Computed values

| compound | case | functional | remark | electron barrier shift (positive for an increase in effective work function) [eV] |
|---|---|---|---|---|
| Al on Ti's site in a stack of amorphous HfO2 and amorphous SiO2 between TiN(001) electrodes with 1.7 more O per nm² | in the electrode's outer plane at interface 1 (with the amorphous HfO2), at a site bonded to 5 N + 1 O, 8.6×10¹³ per cm² | LAK | one site in one model; only its sign was checked against measurements | -0.04 |
| an O vacancy in a stack of amorphous Al2O3 between TaN(001) electrodes | 2.1 Å from the electrode's outer plane at interface 2, at a site bonded to 3 Al + 1 Ta, 8.0×10¹³ per cm² | HSE06 hybrid DFT | one site in one model; the defect moves or rebonds away from this site; another form of the defect shifts it differently; only its sign was checked against measurements | 0.30 |
| oxygen vacancy in TiN(001)/m-HfO2(010)/TiN(001) stack with 3.7 extra O atoms per nm² | 2.0 Å from the outermost electrode layer at interface 1, site with 2 Hf + 1 Ti nearest neighbours, areal density 9.4×10¹³ cm⁻² | DFT (PBEsol) | one site in one model; only metastable here; includes a wider rearrangement of the stack; only its sign was checked against measurements | -0.29 |
| H on O's site in a stack of amorphous HfO2 between Pt(111) electrodes | 1.9 Å from the electrode's outer plane at interface 1, at a site bonded to 2 Hf + 1 Pt, 9.9×10¹³ per cm² | LAK | one site in one model; the defect moves or rebonds away from this site; includes a wider rearrangement of the stack; run without spin; only its sign was checked against measurements | -0.25 |